1. germanium-I, S_Ge–C_Ge center, ground-state structure at each charge state q: DD-r²SCAN (1+/0) thermodynamic transition level above the valence band edge 0.20 eV, pressure dependence of the (+1/0) level above E_V, d(E_T − E_V)/dP -5 meV/GPa, pressure coefficient of E_C − ε(+1/0) 53 meV/GPa
2. HfSiO4 (space group I41/amd), interstitial Ti: r²SCAN with HSE06 band edges (remark: a lower state may be missing; less sure for a partly filled d or f shell; the host's gap may be too narrow) (2+/1+) thermodynamic transition level above the valence band edge 4.75 eV, (2+/1+) thermodynamic transition level below the conduction band edge 2.49 eV, (1+/1−) thermodynamic transition level above the valence band edge 5.47 eV, (1+/1−) thermodynamic transition level below the conduction band edge 1.78 eV, (1−/2−) thermodynamic transition level above the valence band edge 5.75 eV, (1−/2−) thermodynamic transition level below the conduction band edge 1.49 eV
3. β-Ga2O3 (space group C2/m), C on O's site next to Ge on Ga's site, in its lowest form at each charge: DD-r²SCAN (remark: not checked against measurements) (1+/0) thermodynamic transition level above the valence band edge 3.54 eV, pressure dependence of the (+1/0) level above E_V, d(E_T − E_V)/dP -3 meV/GPa, pressure coefficient of E_C − ε(+1/0) 48 meV/GPa
4. silicon carbodiimide nitride (Si2CN4) (space group Aea2, #41), vanadium replacing carbon: HSE06 (remark: less sure for a partly filled d or f shell; a charge may not be stable; the host's gap may be too narrow; this method missed its lab check) (0/1−) thermodynamic transition level above the valence band edge 3.88 eV, (0/1−) thermodynamic transition level below the conduction band edge 1.90 eV, (1−/2−) thermodynamic transition level above the valence band edge 3.97 eV, (1−/2−) thermodynamic transition level below the conduction band edge 1.81 eV
5. Sn adatom defect on a suspended 1T-HfS2 monolayer: rev-vdW-DF2 (remark: a carrier spreads over the cell; such values missed their lab check) (2+/1+) thermodynamic transition level above the valence band edge 0.60 eV, (2+/1+) thermodynamic transition level below the conduction band edge 0.63 eV, absolute (+2/+1) transition level (vacuum level = 0) -5.92 eV, (1+/0) thermodynamic transition level above the valence band edge 0.96 eV, (1+/0) thermodynamic transition level below the conduction band edge 0.26 eV, absolute (+1/0) transition level (vacuum level = 0) -5.56 eV
6. monoclinic HfO2 (space group P21/c), Sn on Hf's site next to Y on Hf's site, in its lowest form at each charge: HSEsol (remark: not checked against measurements) (0/1−) thermodynamic transition level above the valence band edge 0.60 eV, pressure dependence of the (0/-1) level above E_V, d(E_T − E_V)/dP 1 meV/GPa, pressure coefficient of E_C − ε(0/-1) 10 meV/GPa
7. single Ag impurity atom in glassy SiOₓ with x = 1.5, mean over the most stable site of each cell: PBEsol on r²SCAN geometries (remark: not checked against measurements; the glass is a bond-switching model; charge or spin leaves the guest in some cells) (1+/0) thermodynamic transition level above the valence band edge 1.05 eV, (0/1−) thermodynamic transition level above the valence band edge 1.78 eV
8. MgZn7Se8 (space group F-43m, #216), Pd_Mg, alloy with an ordered atomic arrangement: DD-RSH-CAM (remark: less sure for a partly filled d or f shell) (1+/0) thermodynamic transition level above the valence band edge 0.61 eV, (1+/0) thermodynamic transition level below the conduction band edge 2.59 eV, (0/1−) thermodynamic transition level above the valence band edge 1.67 eV, (0/1−) thermodynamic transition level below the conduction band edge 1.53 eV